DFT results

a Nb monomer on Rh(111) was studied in GGA-PBEsol, where its distance to the nearest Rh atom (at the easiest hop's saddle) equals 2.25 Å, its height above the clean surface's outermost atom (at the easiest hop's saddle) equals 1.73 Å, its Bader charge (at the easiest hop's saddle) equals 1.01 e and its magnitude of its Hirshfeld spin moment (at the easiest hop's saddle) equals 0.00 μB.